Compound	Space group	Method	V/N [A^3/atom]
Al3P2As	Cm	PBEsol+D3	21.0